Computed values

compound  space group  theory  result
HfZr3Nb  P-1  DFT (r2SCAN)  volume 22 Å3/atom
Am1 Cs1 Te2  #166  r2SCAN+rVV10  principal component of the electric field gradient at the cesium site -9.17 ×10²¹ V/m²; EFG asymmetry (Cs) 0.00; magnitude of the Cs quadrupole coupling constant 0.760 MHz; highest Cs NQR frequency 0.163 MHz; principal component of the electric field gradient at the tellurium site 2.35 ×10²¹ V/m²; EFG asymmetry (Te) 0.00
Y3Fe2Ni4  C2/m  DFT (r2SCAN)  ρλ product along the least favorable axis 40.3 ×10⁻¹⁶ Ω m²
C₁₈H₂₂NiO₁₄  #2  r2SCAN+rVV10  electron effective mass m_n* (density of states) 5.8 m_0; conduction band effective density of states N_c at room temperature 3.5e+20 cm⁻³; ΔE to next CB (same spin) 0.00 eV; m_dh* 18 m_0; effective density of states for holes at room temperature 1.9e+21 cm⁻³; energy separation to the next valence band of the same spin 0.00 eV